compound  space group  case  functional  remark  energy per atom referenced to the P63mc structure [meV/atom]
2H-silicon carbide  P63mc  started as wurtzite  PBEsol  -  4.21
WC-type MoN  P-6m2  -  rSCAN  doubtful: it includes the strain energy of another functional's geometry  102.0